{"compound": "orthorhombic MoCo3(1 0 0)", "space_group": "Pmmn, No. 59", "system": "slab thickness = 6.0 Å", "method": "optB88-vdW", "remark": "doubtful: it includes the strain energy of another functional's geometry", "surface energy [J/m2]": 2.86}
{"compound": "monoclinic Zn2WO4(0 0 1)", "space_group": "C2/c, No. 15", "system": "slab thickness = 10.8 Å", "method": "SOGGA", "remark": "doubtful: the cells may differ in a second way, such as a distortion that only some of them made, so their differences needn't come from the stated change", "electron affinity [eV]": 3.36}
{"compound": "trigonal Zr2Ni3CuGa2", "space_group": "P3m1, No. 156", "method": "HSEsol", "density of states within about 0.4 eV of the Fermi level [states/eV per atom]": 0.409}
{"compound": "rhombohedral SrSn2As2(11-20)", "space_group": "R-3m, No. 166", "system": "slab thickness = 4.2 Å", "method": "r²SCAN+SOC", "remark": "doubtful: it includes the strain energy of another functional's geometry", "surface energy [J/m2]": 0.53}
{"compound": "orthorhombic Au2Al", "space_group": "Cmc2_1, No. 36", "method": "r2SCAN", "lattice constant a [Å]": 3.376, "lattice constant b [Å]": 8.893, "lattice constant c [Å]": 6.885}
{"compound": "monoclinic AuInSSe", "space_group": "Cm, No. 8", "method": "PBEsol", "lattice constant a [Å]": 7.359, "lattice constant b [Å]": 4.245, "lattice constant c [Å]": 7.075, "density [g/cm³]": 6.777, "mean distance to the nearest neighbour [Å]": 2.533, "mean distance from Se to its 4 nearest neighbours [Å]": 2.502}
{"compound": "monoclinic Zr2IrZn(1 0 0)", "space_group": "P2_1/m, No. 11", "system": "slab thickness = 10.1 Å", "method": "PBEsol", "theoretical band gap [eV]": 0.00}
{"compound": "tetragonal Lu2VBiO8", "space_group": "I-4, No. 82", "method": "HSE06", "volume [Å³/atom]": 12.1}
{"compound": "hexagonal NbRuGe", "space_group": "P-6m2, No. 187", "method": "r²SCAN+D3(BJ)+SOC", "volume [Å³/atom]": 15.1}
{"compound": "monoclinic ordered W0.5Mo0.5S0.5Se1.5", "space_group": "P2_1/m, No. 11", "system": "2D form, N = 2 layers", "method": "LDA", "ionization energy [eV]": 5.18}
{"compound": "SrCa4Au2", "space_group": "P21/m", "system": "(100) surface, 7.6 Å film", "method": "PBEsol", "surface energy [J/m2]": 0.62}
{"compound": "KNaMg2Bi2", "space_group": "P4mm", "system": "neutral K vacancy, 24-atom cell, from the pure elements", "method": "HSE06", "remark": "doubtful: it includes the strain energy of another functional's geometry", "defect formation energy [eV]": 1.94}
{"compound": "orthorhombic PbSn2Te3", "space_group": "Immm, No. 71", "system": "neutral lead on the tin site (Pb_{Sn}), vs. pure elements, 30 atoms/cell", "method": "r2SCAN", "remark": "doubtful: the cells may differ in a second way, such as a distortion that only some of them made, so their differences needn't come from the stated change", "defect formation energy [eV]": -0.60}
{"compound": "Ca2SnO4", "space_group": "Pbam", "system": "(100) surface, 8.6 Å film", "method": "r²SCAN+rVV10", "surface energy [J/m2]": 1.95}
{"compound": "full-Heusler FeCo2Ge", "system": "tin on the cobalt site (Sn_{Co}), 1/16 substitution", "method": "optB88-vdW", "remark": "doubtful: it includes the strain energy of another functional's geometry", "substitution energy [eV]": 3.33}
{"compound": "orthorhombic La2Au3Al4Si2", "space_group": "Cmmm, No. 65", "system": "neutral native lanthanum interstitial (La_{i}), vs. pure elements, 33 atoms/cell", "method": "r2SCAN", "defect formation energy [eV]": 2.64}
{"compound": "trigonal RaAs2O6", "space_group": "P-31m, No. 162", "system": "neutral arsenic-site vacancy (V_{As}), vs. pure elements, 27 atoms/cell", "method": "PBEsol", "defect formation energy [eV]": 12.01}
{"compound": "monoclinic CuSeO4 (cupric selenate)", "space_group": "C2/c, No. 15", "system": "neutral helium interstitial defect (He_{i}), supercell of 36 atoms", "method": "TASK", "net spin moment of the cell [μB]": 6.001, "largest spin moment on one atom [μB]": 0.673}
{"compound": "orthorhombic Hf5In3", "space_group": "Cmmm, No. 65", "system": "neutral hafnium-site vacancy (V_{Hf}) (site 3 of 3), supercell of 32 atoms", "method": "HSE06", "density of states within about 0.4 eV of the Fermi level [states/eV per atom]": 0.631}
{"compound": "monoclinic MgCdHgTe3(0 1 0)", "space_group": "Cm, No. 8", "system": "slab thickness = 4.6 Å", "method": "MACE-MPA-0 (machine-learned potential)", "surface energy [J/m2]": 0.15}
{"compound": "tetragonal TaNb2O6(1 0 0)", "space_group": "P4_2/mnm, No. 136", "system": "slab thickness = 9.8 Å", "method": "HSE06", "theoretical band gap [eV]": 1.35}
{"compound": "orthorhombic YIrSi", "space_group": "Pnma, No. 62", "system": "hafnium on the yttrium site (Hf_{Y}), doped with 6.25% hafnium", "method": "r2SCAN", "lattice constant a [Å]": 6.825, "lattice constant b [Å]": 4.204, "lattice constant c [Å]": 7.434, "mean distance from the doped site to its 16 nearest neighbours [Å]": 3.139, "change in volume per atom [%]": -0.747}
{"compound": "tetragonal BaGa4Al3", "space_group": "P4/mmm, No. 123", "system": "tin on the aluminum site (Sn_{Al}) (8-fold site), 1/12 substitution", "method": "r2SCAN", "lattice constant a [Å]": 4.769, "lattice constant c [Å]": 7.749, "mean distance from the doped site to its 8 nearest neighbours [Å]": 2.828, "change in volume per atom [%]": 2.147}
{"compound": "cubic Ni6In2C", "space_group": "Fm-3m, No. 225", "system": "neutral indium-site vacancy (V_{In}), supercell of 36 atoms", "method": "HISS", "density of states within about 0.4 eV of the Fermi level [states/eV per atom]": 0.323}